First-principles data

- carbon [#227], Co on a lattice site (Co(C)), charge -2, spin 3/2, about Td symmetry, nucleus: Co with 4 C at 1.78 Å, part of the defect and with the most spin: r2SCAN on HSE06 geometries (remark: transition-metal guests' couplings missed their lab check; the orbital term is left out, and may be large; in a test radical the isotropic part was over 25% off the all-electron value) isotropic hyperfine coupling constant of ⁵⁹Co -39.4 MHz, ⁵⁹Co anisotropic HFCC T (A∥ = a_iso + 2T) 0.00 MHz
- tetragonal strontium titanate, Co replacing Ti (Co(Ti)), charge -1, spin 2, about C1 symmetry, nucleus: Co with 6 O at 1.85 to 2.03 Å, part of the defect and with the most spin: HSE06 (remark: transition-metal guests' couplings missed their lab check; the ground state is unsure; some of the distortion may be the host's own; the orbital term is left out, and may be large) isotropic hyperfine coupling constant of ⁵⁹Co -159 MHz, ⁵⁹Co anisotropic HFCC T (A∥ = a_iso + 2T) 46.3 MHz
- alpha-alumina, Co replacing Al (Co(Al)), charge -2, spin 1, about C3 symmetry, nucleus: Co with 6 O at 2.04 to 2.18 Å, part of the defect and with the most spin: HSE06 (remark: transition-metal guests' couplings missed their lab check; the orbital term is left out, and may be large) isotropic hyperfine coupling constant of ⁵⁹Co -183 MHz, ⁵⁹Co anisotropic HFCC T (A∥ = a_iso + 2T) -4.26 MHz
- cubic yttrium oxide, Co replacing Y (Co(Y)), charge +2, spin 3, on the Y site with 6 O at a mean 2.28 Å, about C1 symmetry, nucleus: Co with 4 O at 1.83 to 1.85 Å, part of the defect and with the most spin: PBEsol on HSE06 geometries (remark: transition-metal guests' couplings missed their lab check; a lower, rearranged state exists; the orbital term is left out, and may be large) isotropic hyperfine coupling constant of ⁵⁹Co -93.1 MHz, ⁵⁹Co anisotropic HFCC T (A∥ = a_iso + 2T) -0.18 MHz
- wurtzite aluminum nitride, Co replacing Al (Co(Al)), charge -2, spin 1, about C1 symmetry, nucleus: Co with 4 N at 2.06 to 2.14 Å, part of the defect and with the most spin: DD-PBE0 on HSE06 geometries (remark: transition-metal guests' couplings missed their lab check; the orbital term is left out, and may be large) isotropic hyperfine coupling constant of ⁵⁹Co -132 MHz, ⁵⁹Co anisotropic HFCC T (A∥ = a_iso + 2T) -13.3 MHz